Calculations on Mo2SSe2Te in R3m with r2SCAN+D3(BJ) yield a softest optical mode frequency at q = 0 (negative if unstable) of 27.43 cm⁻¹.
Experiment gives P3N5 (amorphous) an optical gap of 5.1 eV (film, approximate value). With DFT-HSE06, we obtain for γ-P3N5 in #44 a computed bandgap energy of 4.15 eV.